Calculated properties

Formula; Space group; Case; Functional; Remark; Result; lab value
layered hexagonal (held flat) AlN with Ca on 16.7% of the cation sites and Si on 16.7% of the cation sites; -; clamped to the wurtzite phase's (0001) plane at +2% biaxial strain, one quasi-random Al32Ca8Si8N48 cell; r2SCAN; not checked against measurements; "unit-cell parameter a 3.249 Å; unit-cell edge c 4.541 Å"; -
rutile-phase TiO₂ containing 1 Y and 1 P in place of Ti atoms per 16 formula units; -; most stable ordering identified (P1), optimized at zero stress, undistorted rutile axes labeled so that a ≤ b; PBEsol; "not checked against measurements; the rutile cell can't hold a distortion that may lower it"; "cell parameter a 4.645 Å; lattice constant b 4.667 Å; cell parameter along the c axis 2.963 Å; cell volume per formula unit 32.10 Å^3; largest departure of a unit-cell angle from 90° 0.7 deg"; -
anatase TiO2 with 1 La for Ti and 1 V for Ti in 16 formula units; -; lowest arrangement found, stress-free, space group P1, the ideal anatase cell's axes a ≤ b; PBEsol; not checked against measurements; "cell parameter a 3.779 Å; lattice constant b 3.780 Å; cell parameter along the c axis 9.890 Å; cell volume per formula unit 35.32 Å^3; largest departure of a unit-cell angle from 90° 0.6 deg"; -
rock salt-type ZnO:Na,In (25% Na, 25% In, relative to all cations); -; cell and ions relaxed to zero stress, single Zn₂₄Na₁₂In₁₂O₄₈ SQS cell; r2SCAN+rVV10; not checked against measurements; unit-cell parameter a 4.428 Å; -
(Mg, W) co-doped layered hexagonal AlN with 25% Mg and 8.33% W on the cation sites, layers held flat; -; cell and ions relaxed to zero stress, single Al₃₂Mg₁₂W₄N₄₈ SQS cell; PBEsol; not checked against measurements; "unit-cell parameter a 3.405 Å; unit-cell edge c 4.207 Å"; -
rock salt ZnO with Co on 4.17% of the cation sites; -; stress-free, one quasi-random Zn46Co2O48 cell; r2SCAN+rVV10; not checked against measurements; unit-cell parameter a 4.253 Å; -
Pca2₁ ZrO₂ with 12.5% Y on cation sites, compensated by vacancies on 3.12% of O sites; -; (001)-oriented film at -2% biaxial strain, single Zr₂₈Y₄O₆₂ special quasirandom structure; r2SCAN+rVV10; "not checked against measurements; a more distorted form of the stress-free polar phase is lower"; "unit-cell parameter a 5.177 Å; b 4.999 Å; unit-cell edge c 5.225 Å"; -
rock salt Zn0.67Mg0.33O with Sc on 12.5% of the cation sites and compensating vacancies on 6.25% of the cation sites; -; stress-free, one quasi-random Zn23Mg16Sc6O48 cell; LDA; not checked against measurements; unit-cell parameter a 4.221 Å; -
rock salt Al0.75Sc0.25N with Si on 2.08% of the cation sites and C on 2.08% of the anion sites; -; stress-free, one quasi-random Al35Sc12SiCN47 cell; r2SCAN+rVV10; not checked against measurements; unit-cell parameter a 4.172 Å; -
cell of 16 SrO formula units in the NaCl structure with 8 Ba substituting for Sr; -; single quasirandom supercell with P1 symmetry at zero stress, pseudocubic axes a, b, c from shortest to longest; PBEsol; not checked against measurements; "cell parameter a 5.316 Å; lattice constant b 5.317 Å; cell parameter along the c axis 5.317 Å; cell volume per formula unit 37.57 Å^3; largest departure of a unit-cell angle from 90° 0.2 deg"; -
rock-salt (B1) MgO in which 2 Mg are replaced by Ge and 2 Mg are removed, per 16 formula units; -; stress-free P4/mmm structure, most stable ordering found, pseudocubic frame with a ≤ b ≤ c; LDA; not checked against measurements; "cell parameter a 4.086 Å; lattice constant b 4.182 Å; cell parameter along the c axis 4.182 Å; cell volume per formula unit 17.86 Å^3"; -
cubic MgAl₂O₄; Fd-3m, #227; spinel type; r2SCAN; -; a-axis lattice constant 8.077 Å; a = 8.086 Å (spinel, in two-phase Mg/Al oxide calcined at 1173 K, powder XRD)